compound & symmetry & case & functional & remark & result \\
\hline
NbN & I4₁md, no. 109 & biaxially strained by +2.4% in the (001) plane, cell otherwise fixed & CHGNet 0.3.0+D3(BJ) (machine-learned potential) & - & ΔE vs. the undeformed cell 34.73 meV/atom; average of the two in-plane principal stresses (tension taken as positive) 19.04 GPa \\
GeSi₃ & P4̄m2, no. 115 & biaxially strained by -0.75% in the (001) plane & optPBE-vdW & - & ΔE vs. the undeformed cell 1.208 meV/atom; average of the two in-plane principal stresses (tension taken as positive) -1.197 GPa \\
MgCdZn₂TeSe₃ & Cm, no. 8 & +1.5% [010]/[001] shear strain & DFT (LDA) & - & ΔE vs. the undeformed cell 0.385 meV/atom; stress in shear 0.332 GPa \\
Na₂LiInBr₂Cl₄ & P1, no. 1 & +0.8% [100] uniaxial strain & PET-OMat-S (machine-learned potential) & - & ΔE vs. the undeformed cell 0.141 meV/atom; uniaxial normal stress (compression negative) 0.204 GPa \\
Ca3SnF2 & Cmcm & +1.6% biaxial strain in the (001) plane, other dimensions held & PET-MAD-S 1.6 (machine-learned potential) & - & ΔE vs. the undeformed cell 3.482 meV/atom; average of the two in-plane principal stresses (tension taken as positive) 1.447 GPa \\
Au & - & [001] axis strained by +3%, remaining dimensions unchanged & EAM (force field) & - & ΔE vs. the undeformed cell 10.10 meV/atom; uniaxial normal stress (compression negative) 6.524 GPa \\
RbYS₂ & P6₃/mmc, no. 194 & biaxially strained by +2.25% in the (101̄0) plane & PET-OMat-S (machine-learned potential) & - & ΔE vs. the undeformed cell 7.128 meV/atom; average of the two in-plane principal stresses (tension taken as positive) 1.784 GPa \\
c-BN & - & -2.4% [001] uniaxial strain & DFT-r2SCAN & - & ΔE vs. the undeformed cell 8.283 meV/atom; uniaxial normal stress (compression negative) -18.12 GPa \\
NaLiCuPS₄ & I4̄, no. 82 & biaxially strained by -0.8% in the (001) plane & r²SCAN+D3(BJ) & - & ΔE vs. the undeformed cell 0.314 meV/atom; average of the two in-plane principal stresses (tension taken as positive) -0.330 GPa \\
CdZnSe₂ & P4̄m2, no. 115 & biaxially strained by +2% in the (001) plane & DFT-r2SCAN & - & ΔE vs. the undeformed cell 3.177 meV/atom; average of the two in-plane principal stresses (tension taken as positive) 1.110 GPa \\
alpha-Ti & P63/mmc & -0.8% uniaxial strain along [1-100] & MACE-MPA-0 (machine-learned potential) & - & ΔE vs. the undeformed cell 0.243 meV/atom; uniaxial normal stress (compression negative) -0.557 GPa \\
L12 CrPt3 & Pm-3m & -1.5% biaxial strain in the (001) plane & PET-OMat-S (machine-learned potential) & - & ΔE vs. the undeformed cell 5.873 meV/atom; average of the two in-plane principal stresses (tension taken as positive) -4.332 GPa \\
Sc₄In₃N₇ & R3m, no. 160 & -4.5% [0001] uniaxial strain & PET-OMat-S+D3(BJ) (machine-learned potential) & - & ΔE vs. the undeformed cell 23.94 meV/atom; uniaxial normal stress (compression negative) -14.22 GPa \\
ringwoodite (Mg₂SiO₄) & - & +3% [111] uniaxial strain & PBEsol+D3(BJ) & - & ΔE vs. the undeformed cell 8.083 meV/atom; uniaxial normal stress (compression negative) 9.283 GPa \\
CsTiO₆Cl & P312, no. 149 & biaxially strained by -1.2% in the (0001) plane & DFT (LDA) & - & ΔE vs. the undeformed cell 3.796 meV/atom; average of the two in-plane principal stresses (tension taken as positive) -3.163 GPa \\
CdZn₃Te₄ & P4̄m2, no. 115 & biaxially strained by +1.6% in the (001) plane & DFT-PBEsol & - & ΔE vs. the undeformed cell 2.636 meV/atom; average of the two in-plane principal stresses (tension taken as positive) 0.884 GPa \\
MgZn₂O₃ & I4̄m2, no. 119 & biaxially strained by -1.5% in the (110) plane & rigid-ion Morse (force field) & - & ΔE vs. the undeformed cell 1.331 meV/atom; average of the two in-plane principal stresses (tension taken as positive) -1.246 GPa \\
cinnabar (HgS) & P3₂21, no. 154 & biaxially strained by -4.5% in the (101̄0) plane, cell otherwise fixed & r²SCAN+D3(BJ) & doubtful: two programs disagree under rev-vdW-DF2 & ΔE vs. the undeformed cell 23.84 meV/atom; average of the two in-plane principal stresses (tension taken as positive) -4.051 GPa \\
HfZrO₄ & I4̄m2, no. 119 & biaxially strained by +1.5% in the (001) plane & DFT-r2SCAN & - & ΔE vs. the undeformed cell 5.527 meV/atom; average of the two in-plane principal stresses (tension taken as positive) 4.309 GPa \\
Mg2SnGeN4 & Pmn21 & -1.5% uniaxial strain along [100] & DFT-PBEsol & - & ΔE vs. the undeformed cell 2.136 meV/atom; uniaxial normal stress (compression negative) -3.593 GPa \\
Be2SnGeAs4 & I-4 & +1% biaxial strain in the (001) plane & DFT-PBEsol & - & ΔE vs. the undeformed cell 1.616 meV/atom; average of the two in-plane principal stresses (tension taken as positive) 1.232 GPa \\
geikielite (MgTiO3) & R-3 & +1% biaxial strain in the (11-20) plane & PET-OMat-S+D3(BJ) (machine-learned potential) & - & ΔE vs. the undeformed cell 1.865 meV/atom; average of the two in-plane principal stresses (tension taken as positive) 2.859 GPa \\
Ba₂LaZrO₆ & C2/m, no. 12 & -2.4% [010] uniaxial strain & MACE-MPA-0 (machine-learned potential) & - & ΔE vs. the undeformed cell 3.168 meV/atom; uniaxial normal stress (compression negative) -2.412 GPa \\
Cs₂MoF₅ & P4/mmm, no. 123 & biaxially strained by +1.5% in the (001) plane, cell otherwise fixed & PET-OMat-S (machine-learned potential) & not the ground state & ΔE vs. the undeformed cell 1.144 meV/atom; average of the two in-plane principal stresses (tension taken as positive) 0.480 GPa \\
wurtzite ZnTe & P6₃mc, no. 186 & biaxially strained by +2% in the (112̄0) plane & PBEsol+D3(BJ) & - & ΔE vs. the undeformed cell 6.115 meV/atom; average of the two in-plane principal stresses (tension taken as positive) 1.773 GPa \\
Cs₂SnHgBr₆ & R3̄, no. 148 & biaxially strained by +3.6% in the (0001) plane & DFT-r2SCAN & - & ΔE vs. the undeformed cell 9.417 meV/atom; average of the two in-plane principal stresses (tension taken as positive) 1.118 GPa \\
moissanite-6H (SiC) & - & biaxially strained by +2.4% in the (0001) plane, cell otherwise fixed & DFT-r2SCAN & - & ΔE vs. the undeformed cell 22.04 meV/atom; average of the two in-plane principal stresses (tension taken as positive) 13.62 GPa \\
RbK2ScCl6 & R-3 & +1.5% uniaxial strain along [11-20], other dimensions held & DFT (LDA) & - & ΔE vs. the undeformed cell 0.806 meV/atom; uniaxial normal stress (compression negative) 0.569 GPa \\
Ga3AlN4 & P-43m & +1.6% uniaxial strain along [001] & DFT-PBEsol & - & ΔE vs. the undeformed cell 1.426 meV/atom; uniaxial normal stress (compression negative) 2.814 GPa \\
Mg₄GeSe₅ & I4/m, no. 87 & biaxially strained by +0.5% in the (001) plane & DFT (LDA) & - & ΔE vs. the undeformed cell 0.458 meV/atom; average of the two in-plane principal stresses (tension taken as positive) 0.793 GPa \\
RbAu₃Si & R3m, no. 160 & biaxially strained by +1.5% in the (112̄0) plane & PET-OMat-S (machine-learned potential) & - & ΔE vs. the undeformed cell 2.567 meV/atom; average of the two in-plane principal stresses (tension taken as positive) 1.117 GPa \\
Cs₄TlI₄Cl & I4, no. 79 & +0.8% [100] uniaxial strain & DFT-PBEsol & - & ΔE vs. the undeformed cell 0.160 meV/atom; uniaxial normal stress (compression negative) 0.127 GPa \\